First-principles data

## Co₃In₂O₈ in C2/m, #12
r²SCAN+rVV10 results
DOS within ~0.4 eV of E_F: 0.434 states/eV per atom
degree of spin polarisation around E_F: -51.69 %
max. atomic spin moment m_s: 0.328 Bohr magnetons

## TiTaNb in P3m1, #156
HSE results
DOS within ~0.4 eV of E_F: 1.069 states/eV per atom

## Rh₃GeBi₂ in Cm, #8, Cd_Bi, 1/12 substitution
r²SCAN results
DOS within ~0.4 eV of E_F: 0.496 states/eV per atom

## CoNi2Sn4 in R-3m
HSE12s results
DOS within ~0.4 eV of E_F: 0.392 states/eV per atom